r2SCAN run on skutterudite RhP3 finished: imaginary part of the interband dielectric function at 3 eV = 17, imaginary part of the interband dielectric function at 5 eV = 15